Q: What does rev-vdW-DF2 with spin-orbit coupling give for a 5-layer stack of WS2 in AbA BcB CbC BcB AbA stacking (sites lettered from the bottom, anions in capitals) (remark: not checked against measurements)?
A: The conduction band edge at a fraction 0.53 of the path from Γ to K with respect to the vacuum level above the slab is -4.322 eV, the fraction of the CBM probability density in layer 1 from the bottom is 17 %, the fraction of the CBM probability density in layer 2 from the bottom is 25 %, the fraction of the CBM probability density in layer 3 from the bottom is 16 %, the fraction of the CBM probability density in layer 4 from the bottom is 25 % and the fraction of the CBM probability density in layer 5 from the bottom is 17 %.

Q: What does r2SCAN + a Boltzmann size-effect model give for Ta2N (No. 164) ((11-20) top surface, current in that plane and perpendicular to [0001], single crystal with fully diffuse surfaces) (remark: not checked against measurements; its bulk resistivity comes from a calculation that missed its lab check)?
A: The electrical resistivity at T = 295 K for a square cross-section interconnect line with 5 nm width is 46.5 μΩ cm, the electrical resistivity at T = 295 K for a square cross-section interconnect line with 10 nm width is 34.0 μΩ cm and the electrical resistivity at T = 295 K for a square cross-section interconnect line with 20 nm width is 27.8 μΩ cm.

Task: estimate the B2GP-PLYP-D3(BJ)//ωB97X-D3(BJ) result for gaseous InMe2Cl (name: chlorodimethylindium) (remark: not checked against measurements).
Answer: vertical ionization energy 9.71 eV, adiabatic ionization potential 8.88 eV, EA_ad 0.80 eV and vertical detachment energy (VDE) of the anion 1.71 eV

Task: estimate the r2SCAN+rVV10 result for polar orthorhombic (Pca21) Hf0.5Zr0.5O2 with Ce on 6.25% of the cation sites (clamped to the polar phase's (111) plane at +3% biaxial strain, in its own lowest orientation, one quasi-random Hf15Zr15Ce2O64 cell) (remark: not checked against measurements).
Answer: calculated band gap (counting any defect levels) 2.28 eV

Task: estimate the HSE06 result for MgAu2Ga (No. 194) (remark: not checked against measurements).
Answer: SF, summed over both spins 21.9 Å⁻², ⟨vF⟩ 13.5 ×10⁵ m/s and N(EF) 0.194 states/(eV atom)

Task: estimate the PW6B95-D3(BJ)//ωB97X-D3(BJ) result for the gas-phase ligand exchange WF6 + SiH3N(CH3)2 → W(N(CH3)2)F5 + SiH3F (remark: not checked against measurements).
Answer: enthalpy of reaction at 298 K -68.2 kJ mol⁻¹

Task: estimate the r2SCAN with semicore states result for an O atom (bonded to 3 In at 2.11 to 2.15 Å) in amorphous In-Ga-Zn oxide (In:Ga:Zn = 2:1:2) (defect-free, quenched sample 1) (remark: such values missed their lab check; a learned potential made the glass).
Answer: ¹⁷O C_Q 4.27 MHz

Q: What does r²SCAN give for an O atom (bonded to 2 In and 2 Zn; 2.90 Å from the defect) at an O vacancy holding two H (charge 0; as two H on metals; the missing O was bonded to 4 In; nearest metals In at 2.3 Å, In at 2.6 Å, In at 2.6 Å, In at 2.8 Å and Zn at 3.0 Å) in In-Zn-O in the amorphous phase (In:Zn at. ratio 1:2) (remark: such values missed their lab check; a learned potential made the glass)?
A: The ¹⁷O C_Q is -1.93 MHz and the EFG asymmetry parameter η is 0.76.

Task: estimate the rev-vdW-DF2 result for the reaction Ti(N(CH3)2)4* + H* → Ti(N(CH3)2)3* + HN(CH3)2* on Si-terminated C49-TiSi2(021) (axes a < c < b) (remark: this method puts whole depositions too far uphill).
Answer: ΔEr (each adsorbed species calculated separately) -0.66 eV

Task: estimate the CCSD(T)//ωB97X-D3(BJ) result for the loss of O⁻ from Ge(O)H2 on gas-phase electron attachment to leave neutral GeH2 (remark: not checked against measurements).
Answer: thermochemical threshold Eth(0 K) 3.24 eV

Task: estimate the r²SCAN result for the (O_N–Ge_Si) defect complex in β-Si3N4 (charge -1, on the N site with 3 Si at 1.73 Å) (remark: such values missed their lab check).
Answer: initial-state N 1s BE shift vs. pristine bulk (one atom, 1.8 Å from defect center) -1.24 eV, N 1s binding-energy shift from the defect-free crystal in the initial-state approximation (average of 2 atoms 1.9 Å from the defect center) -1.31 eV, initial-state N 1s BE shift vs. pristine bulk (one atom, 3.1 Å from defect center) -0.36 eV, N 1s binding-energy shift from the defect-free crystal in the initial-state approximation (average of 2 atoms 3.5 Å from the defect center) -0.38 eV, initial-state N 1s BE shift vs. pristine bulk (one atom, 3.6 Å from defect center) -0.48 eV and N 1s binding-energy shift from the defect-free crystal in the initial-state approximation (average of 2 atoms 4.1 Å from the defect center) -0.37 eV

Task: estimate the HSE06 on r2SCAN geometries result for an In atom (neighbours O at 2.03, 2.05 and 2.05 Å; H at 1.81 Å; nearest metal Zn at 3.10 Å; 1.81 Å from the defect) at an O vacancy holding one H (charge +1; as H on metal; the missing O was bonded to 1 In, 1 Ga and 2 Zn; nearest metals In at 2.0 Å, Zn at 2.3 Å, Zn at 2.4 Å, Ga at 2.7 Å and Zn at 3.5 Å) in amorphous In-Ga-Zn oxide (In:Ga:Zn = 1:1:2) (remark: such values missed their lab check, which had only other elements; a learned potential made the glass; includes a lasting rearrangement of the glass).
Answer: C_Q(¹¹⁵In) 128 MHz and EFG asymmetry parameter η 0.85

Task: estimate the scalar-relativistic LDA result for the neon–rhenium neutral-atom pair in isolation (lowest electronic state found, classical scattering by the repulsive part of the potential, by centre-of-mass energy) (remark: not checked against measurements).
Answer: elastic momentum-transfer cross section Qm at 100 eV 3.28 Å², elastic momentum-transfer cross section Qm at 300 eV 1.96 Å², elastic momentum-transfer cross section Qm at 1000 eV 1.04 Å² and elastic momentum-transfer cross section Qm at 3000 eV 0.519 Å²

Task: estimate the r2SCAN + spin-orbit coupling result for Hf2NiP (P21/m) (r2SCAN structure, axes b < a < c).
Answer: ρ0λ from the directionally averaged conductivity in the constant-mean-free-path approximation 19.3 ×10⁻¹⁶ Ω m²

Q: What does harmonic transition-state theory on optB88-vdW//rev-vdW-DF2 give for the elementary step CH2CCH* → CHCCH* + H* on the N-terminated (10-11) surface of ε-phase TaN (remark: the same calculation in rev-vdW-DF2 missed its lab check on barriers)?
A: The log10 of the forward rate constant in s⁻¹ at 200 °C is -3.3, the log10 of the forward rate constant in s⁻¹ at 300 °C is -0.4, the log10 of the forward rate constant in s⁻¹ at 400 °C is 1.8 and the log10 of the reverse reaction rate per site in s⁻¹ at unit coverages and 300 °C is 1.7.

Task: estimate the r²SCAN result for an O atom (bonded to 1 Ga and 3 Zn; 2.73 Å from the defect) at an O vacancy holding one H (charge -1; as H on metal; the missing O was bonded to 2 In and 2 Zn; nearest metals In at 2.0 Å, Zn at 2.0 Å, In at 2.5 Å, Zn at 2.8 Å and Ga at 3.6 Å) in a-InGaZnO4 (remark: not checked against measurements; a learned potential made the glass; it may ionize in a larger cell; metals trap two of the electrons, and in HSE06 such forms are almost never as stable as charge +1; without the cell's charged background, about 0.2 eV higher per unit of positive charge; with the core hole its sign may differ).
Answer: O 1s binding energy shift without final-state effects, relative to the O average in the defect-free film 0.20 eV and initial-state O 1s core-level shift (CLS) from the same atom's binding energy in the pristine structure 0.36 eV

Q: What does optB88-vdW//PBE0-D3(BJ) give for the gas-phase reaction Al(C2H5)I2 → AlHI2 + C2H4 (remark: the same calculation in ωB97M-V missed its lab check on main-group barriers)?
A: The ΔH‡(298 K), single step is 129.8 kJ mol⁻¹.

Q: What does RPBE ΔSCF on r2SCAN+rVV10 geometries give for a Cl atom (bonded to 3 Ru of the surface) of reacted ClF3 (split into Cl (on Ru) and 3 × F (on Ru)) on Ru(0001), with a quarter layer of O in hcp hollows (2×2) (coverage 0.99 per nm²) (remark: not checked against measurements; other products may be lower)?
A: The ΔBE(Cl 2p3/2) vs. Cl bonded to 3 F in gas-phase ClF3, after adding the work function Φ of the adsorbate-free surface is -8.86 eV.

Q: What does PBEsol with a finer k-mesh on r2SCAN+rVV10 geometries give for a metal-ferroelectric-metal stack of (001)-oriented P4mm BaTiO3 and Pd(001) electrodes at zero bias (16 cation planes thick, ending in TiO2 below and BaO above, fcc Pd strained to fit the film, abrupt single-domain model, polarized toward the top interface, reached by spontaneous reversal from the opposite polarity) (remark: the same calculation in HSE06 missed its lab check)?
A: The electron barrier Φe at the interface with negative bound polarization charge is 0.44 eV, the electron SBH at the interface on the head side of the polarization vector is 0.59 eV, the p-type SBH (polarization away from the interface) is 1.39 eV and the φBp at the interface where P points from the film into the electrode is 1.24 eV.

Q: What does LAK on r2SCAN geometries give for an In atom (bonded to 6 O at 2.14 to 2.24 Å) in amorphous In-Ga-Zn-O (In:Ga:Zn = 2:1:1) (defect-free, quenched sample 2) (remark: such values missed their lab check, which had only other elements; a learned potential made the glass)?
A: The C_Q(¹¹⁵In) is 113 MHz.

Q: What does B3LYP-D4/C-PCM give for Si–Ge bond oxidation by aqueous H2O2/HF in the Si(GeH3)(OH)2-GeH3 cluster model of SiGe (3 further explicit waters, etchant at 1 mol/L, its parts already together, multistep oxidation) (remark: this method missed its lab check; ωB97M-V's barriers for Ge and SiGe are far above those from measured etch rates)?
A: The Gibbs free energy rise ΔG (25 °C, between the two barrier-defining points of ωB97M-V) is 69.1 kJ mol⁻¹.

Task: estimate the RPBE//r2SCAN+rVV10 result for an inhibitor layer of thiophene (bound by thiophene → C4H3S* + ½ H2) on bare Cu(111) (1.48 nm² cell) (remark: r2SCAN+rVV10 missed its lab check on layers' densities and losses; the full layer is unfavourable at 200 °C and 100 Pa).
Answer: differential adsorption reaction energy per molecule, 4 → 4.7 molecules/nm² (negative = exothermic) 1.77 eV and differential adsorption reaction energy per molecule, 4.7 → 5.4 molecules/nm² (negative = exothermic) 3.35 eV

Task: estimate the harmonic transition-state theory on RPBE//rev-vdW-DF2 result for the reaction C6H6* → cyclo[CCHCHCHCHCH]* + H* on N/Ti-terminated TiN(100).
Answer: log10 of the reverse reaction rate per site in s⁻¹ at unit coverages and 300 °C 7.5 and common logarithm of the reaction probability per molecule striking the surface from the gas at 300 °C -16.8

Q: What does HSE06 on r2SCAN geometries give for a Zn atom (bonded to 4 O; 3.64 Å from the defect) at an O vacancy holding two H (charge 0; as two H on metals; the missing O was bonded to 3 In and 1 Ga; nearest metals Ga at 1.9 Å, In at 2.3 Å, In at 2.3 Å, In at 2.4 Å and In at 3.5 Å) in amorphous In-Ga-Zn-O (In:Ga:Zn = 5:1:3) (remark: such values missed their lab check; a learned potential made the glass)?
A: The ⁶⁷Zn NMR quadrupolar coupling parameter C_Q is 27.0 MHz.